quartz (SiO2) [P3221, #154], pair made of the H interstitial and N on the O site, charge -1, spin 1/2, about C1 symmetry, nucleus: O with 2 Si at 1.59 to 1.66 Å, 2.58 Å from the atom with the most spin; DD-PBE0 on HSE06 geometries (remark: this charge is never the stable one); ¹⁷O Fermi contact term: -144 MHz; A_dip(¹⁷O) (A∥ = A_iso + 2A_dip): -5.89 MHz; ¹⁷O quadrupole coupling constant: -5.63 MHz; local spin population from Voronoi analysis: 0.057 electrons
monoclinic HfO2, Cu on the Hf site, charge +1, spin 1, about C1 symmetry, nucleus: O with 1 Cu at 1.84 Å and 2 Hf at 2.32 to 2.41 Å, with the most spin; PBEsol on HSE06 geometries (remark: a lower, rearranged state exists; the ground state is unsure); ¹⁷O Fermi contact term: -12.4 MHz; A_dip(¹⁷O) (A∥ = A_iso + 2A_dip): -30.4 MHz; ¹⁷O quadrupole coupling constant: -2.07 MHz; local spin population from Voronoi analysis: 0.519 electrons